GGA-PBEsol run on cation-first Ga₂In₂As₃Sb/SiGe₃ interface with SiGe₃ under −1.2% strain finished: size of the barrier's strain = 7.30 %
GGA-PBEsol run on anion-first Si₃Ge₅/GaAs interface with GaAs under +0% strain finished: size of the barrier's strain = 1.35 %
GGA-PBEsol run on MgCdSe2 on In2PAs at +0.5% strain, cation first, with P–Zn pairs finished: size of the barrier's strain = 0.0485 %
GGA-PBEsol run on Al2In2AsSb3 on Ga3InSb4 at −2.5% strain, cation first finished: size of the barrier's strain = 2.66 %
GGA-PBEsol run on InSb on AlGaSb2 at −1% strain, cation first finished: size of the barrier's strain = 6.83 %
GGA-PBEsol run on AlIn3PAs3 on AlIn3As4 at +0.25% strain, cation first, with Ge–Ge pairs finished: size of the barrier's strain = 1.13 %
GGA-PBEsol run on anion-first Al₃GaAsSb₃/In₂PAs interface with In₂PAs under +0.45% strain finished: size of the barrier's strain = 0.303 %
GGA-PBEsol run on MgCdSe2 on In4PAs3 at +1% strain, cation first finished: size of the barrier's strain = 1.42 %
GGA-PBEsol run on cation-first CdS/GaIn₃As₄ interface with GaIn₃As₄ under +0% strain finished: size of the barrier's strain = 2.68 %
GGA-PBEsol run on cation-first AlGaP₂ on −1% strained Ge finished: size of the barrier's strain = 3.01 %
GGA-PBEsol run on cation-first InAs/In₂PAs interface with In₂PAs under +1.5% strain finished: size of the barrier's strain = 0.243 %
GGA-PBEsol run on In4P3As on Ga3InAs4 at +0.5% strain, cation first, with Se–Zn pairs finished: size of the barrier's strain = 2.27 %
GGA-PBEsol run on cation-first AlInAs₂/GaInAs₂ interface with GaInAs₂ under +1% strain finished: size of the barrier's strain = 0.871 %
GGA-PBEsol run on cation-first Al₃InP₂As₂/SiGe₆Sn interface with SiGe₆Sn under −0.8% strain finished: size of the barrier's strain = 0.563 %
GGA-PBEsol run on MgZnSeTe on Ga2In2PAs3 at +0% strain, cation first finished: size of the barrier's strain = 3.31 %
GGA-PBEsol run on cation-first MgZn₃Se₃Te/Ga₂In₂PAs₃ interface with Ga₂In₂PAs₃ under +0.45% strain finished: size of the barrier's strain = 0.417 %
GGA-PBEsol run on cation-first MgZn₂CdSe₄/Ga₃InAs₄ interface with Ga₃InAs₄ under +0.826% strain finished: size of the barrier's strain = 0.118 %
GGA-PBEsol run on anion-first AlAs/Ga₃InAs₃Sb interface with Al–P pairs and Ga₃InAs₃Sb under −1.5% strain finished: size of the barrier's strain = 2.03 %
GGA-PBEsol run on cation-first AlSb/AlGaSb₂ interface with AlGaSb₂ under −1% strain finished: size of the barrier's strain = 1.37 %
GGA-PBEsol run on cation-first Ga₄PSb₃/Ga₃InAs₄ interface with Ga₃InAs₄ under +1% strain finished: size of the barrier's strain = 2.00 %
GGA-PBEsol run on GaInAs2 on Ga4As3Sb at +0% strain, cation first finished: size of the barrier's strain = 1.71 %
GGA-PBEsol run on cation-first AlP on +0% strained Si finished: size of the barrier's strain = 0.658 %
GGA-PBEsol run on cation-first ZnTe/Ga₃InSb₄ interface with Ga₃InSb₄ under −2.5% strain finished: size of the barrier's strain = 0.125 %
GGA-PBEsol run on cation-first Al₄AsSb₃/Ga₃InAs₄ interface with Ga₃InAs₄ under +1% strain finished: size of the barrier's strain = 3.53 %
GGA-PBEsol run on cation-first InAs/AlIn₃As₄ interface with AlIn₃As₄ under +2% strain finished: size of the barrier's strain = 0.274 %